First-principles data

[SCAN0] IrAsTe [Pmn21]: atomic volume = 19.7 Å3/atom
[HSE06 hybrid DFT] MgTlBiCl6 [P312], -2.4% biaxial strain in the (11-20) plane: atomic volume = 31.3 Å3/atom
[GGA-PBEsol] C4La4OS3 [Cm]: atomic volume = 20.9 Å3/atom
[SG4] Sn2Pb3Si3 [Cmm2]: atomic volume = 30.3 Å3/atom